Simulation summary

r2SCAN+rVV10 predicts that a single W adatom on Ta(110) with Ir in a quarter of its top layer (remark: the added element's arrangement is assumed) has an adatom–Ta bond length (shortest) at the lowest-barrier diffusion transition state of 2.40 Å, a perpendicular height at the transition state for the most favourable hop, referenced to the clean surface's highest atom of 1.85 Å, a net atomic charge from Bader analysis at the saddle of the easiest hop of -0.43 e and an adatom local spin magnetic moment, magnitude, by Hirshfeld analysis at the saddle of the minimum-barrier hop of 0.83 μ_B.